Q: What does DFT (r2SCAN) give for an O atom (bonded to 1 In, 1 Ga and 1 Zn; 2.71 Å from the defect) at an O vacancy holding two H (charge 0; as two H on metals; the missing O was bonded to 3 Zn; nearest metals Zn at 1.6 Å, Zn at 2.1 Å, Zn at 2.3 Å, Zn at 3.1 Å and In at 3.7 Å) in InGaZnO4 (amorphous, quench rate = 270 K/ps) (remark: not checked against measurements; a learned potential made the glass; with the core hole its sign may differ)?
A: The initial-state chemical shift of the O 1s binding energy from its mean in the defect-free film is -0.39 eV and the initial-state O 1s core-level binding energy shift relative to the same atom in the defect-free structure is 0.03 eV.

Task: estimate the r²SCAN with semicore states result for an In atom (bonded to 6 O at 2.10 to 2.40 Å) in amorphous In-Ga-O with In:Ga = 3:1 (non-defective cell, melt-quench realization 4) (remark: such values missed their lab check, which had only other elements; a learned potential made the glass; the sign means little, as η is near 1).
Answer: ¹¹⁵In NMR quadrupolar coupling parameter C_Q 234 MHz

Task: estimate the rev-vdW-DF2 result for adsorbed CCH2CH2CHCCH2CHC on Ir(211) (remark: this method missed its lab check).
Answer: ΔEf [CH4(g)/H2(g) reference] 5.91 eV

Q: What does r²SCAN+rVV10//rev-vdW-DF2 give for the reaction Ni(acac)* + O* → Ni(CH3C(O)CHC(CH2)O)* + OH* on Ni(111) (acac: acetylacetonate) (remark: the same calculation in rev-vdW-DF2 missed its lab check; the barrier may be too low, as DFT didn't follow the whole path)?
A: The activation energy Ea (reference: reactants adsorbed separately) is 0.64 eV.

Task: estimate the HSE06+rVV10 on r²SCAN+rVV10 geometries result for single Ga atom on freestanding 1T-TiS2 monolayer with one S vacancy in the top S layer (remark: not checked against measurements).
Answer: ΔE‡ for downward passage through the sheet, relative to the landing site on the upper face 2.46 eV and out-of-plane diffusion barrier across the sheet from the bottom side, from the landing site 2.44 eV

Q: What does harmonic transition-state theory on optB88-vdW//rev-vdW-DF2 give for the reaction MoCl5* + Si* → MoCl4* + SiCl* on Mo(321) (remark: the same calculation in rev-vdW-DF2 missed its lab check on barriers; the barrier may be far too high, as the path may not begin at the reactant's lowest pose; only an estimate, as no saddle converged)?
A: The log₁₀(k1/s⁻¹), forward step, per site with θ = 1 for each adsorbed reactant, T = 200 °C is -7.6, the log₁₀(k1/s⁻¹), forward step, per site with θ = 1 for each adsorbed reactant, T = 300 °C is -3.9, the log₁₀(k1/s⁻¹), forward step, per site with θ = 1 for each adsorbed reactant, T = 400 °C is -1.3 and the log10 of the reverse rate constant in s⁻¹ at 300 °C, per site at unit coverages is -3.8.

Q: What does DFT (PBEsol) give for SrTiO3 in the perovskite structure with 1 La and 1 Al substituting for Sr and Ti, respectively, per 4 f.u. (most favorable arrangement found, cell and ions relaxed, space group P1, referred to pseudo-cubic axes a ≤ b ≤ c) (remark: not checked against measurements)?
A: The a-axis length is 3.845 Å, the length of lattice vector b is 3.848 Å, the c is 3.886 Å, the volume per formula unit is 57.50 Å³, the avg. ∠M–X–M (X = anion linking MX₆ octahedra) is 169.9 deg and the max(abs(α − 90°), abs(β − 90°), abs(γ − 90°)) is 0.1 deg.

Q: What does RPBE give for Nb at the coincidence boundary between Mo (110) and hexagonal wurtzite AlN (000-1) terminated by N (1 solute per 0.84 nm², 6:5 surface unit cell match, twist angle 19.5°, AlN strain 1.4% and -0.6%) (remark: the same calculation in r2SCAN missed its lab check; an idealized interface, with no sites tried inside the AlN)?
A: The solute-induced change in the work of separation per solute atom in the Rice-Wang model, solute on the Mo side after fracture (negative = embrittling) is 0.23 eV.

Task: estimate the r²SCAN-D4//ωB97X-D3(BJ) result for electron-attachment-induced CO loss from gas-phase MoH(CO)5 giving MoH(CO)4⁻ (remark: not checked against measurements).
Answer: 0 K thermochemical limit for the reaction -1.51 eV

Task: estimate the DD-r²SCAN result for a silicon substitutional on hafnium in ordered Hf0.5Zr0.5O2 (No. 7) (atomically ordered alloy, global-minimum geometry for each charge state q) (remark: not checked against measurements).
Answer: relaxation volume of the defect with charge -1, electron chemical potential at the VBM 3.4 Å³ and relaxation volume ΔV_rel of the -1 charge state, Fermi energy at the conduction band edge 1.2 Å³

Task: estimate the r²SCAN-D4//ωB97X-D3(BJ) result for the gas-phase dissociation Rh(acac)(C2H4)2 → Rh(C2H4)2 + acac (acac: acetylacetonato) (remark: not checked against measurements).
Answer: 0 K bond dissociation energy 3.90 eV

Task: estimate the hybrid DFT (HSE06) result for the cadmium-silicon pair (Cd(Ga)–Si(Ga)) in wurtzite gallium nitride (spin-polarized, total moment 1 μB at charge state +1 and 0 μB at charge state 0).
Answer: offset ΔQ of the potential energy curve minima for charge states +1 and 0 1.43 amu^½ Å and largest atomic displacement between the +1 and 0 charge states 0.08 Å